Computed values

compound, case, theory, remark, "log10 of the rate constant of crossing the barrier in s⁻¹ (from the adsorbed state, 100 °C)", "log10 of the rate constant of crossing the barrier in s⁻¹ (from the adsorbed state, 200 °C)"
α-cristobalite SiO2(101) with 4.9 Q3 silanols (single Si-OH) per nm², "reaction O-SiH3* + H2O2 → O-SiH2(OH)* + H2O (oxidant's insertion; following O-H* + SiH3(NiPr2) → O-SiH3* + HNiPr2; the grafted Si is bonded to one O of the surface), 1.63 nm² supercell", transition-state theory on ωB97M-V//r²SCAN+rVV10, not checked against measurements, -7.0, -3.1